With r²SCAN+rVV10, we obtain for a free-standing (100) film of 6 cation layers cut from polar orthorhombic (Pca21) ZrO2 (polar axis c, 1×2 cell, bare, doped with 1 La for Zr and 1 F for O per 51 Å² cell, dopants in the second cation layer) (remark: not checked against measurements) a site-averaged lanthanum effective coordination number of 6.7, an average La bond length of 2.375 Å, an average q_Bader(La) of 2.16 e, a mean F–cation coordination number of 3, an average F bond length of 2.340 Å and an average q_Bader(F) of -0.83 e.

Calculations on a free-standing (-111) film of 6 cation layers cut from monoclinic (P21/c) Hf0.5Zr0.5O2 (Hf and Zr in alternate planes, with 2 H2O taken up on each face, doped with 1 La for Hf and 1 interstitial H per 44 Å² cell, dopants in the middle layers) with r²SCAN+rVV10 (remark: not checked against measurements) yield a site-averaged lanthanum effective coordination number of 6.7, an average La bond length of 2.366 Å, an average q_Bader(La) of 2.14 e, a d_min(La–H) of 3.84 Å and a mean change of the bond vectors well away from the dopants of 0.05 Å.